crystal; case; functional; remark; energy to press the molecule through the layer, relative to the gas [eV]
Ti(CH3CH(CH3)O)4 adsorbed on Si-terminated C54-TiSi2(111) precovered with 4.4 I per nm²; in-plane cell area 1.82 nm²; rev-vdW-DF2; "a rough estimate, and no saddle; the path's top lies elsewhere"; 1.07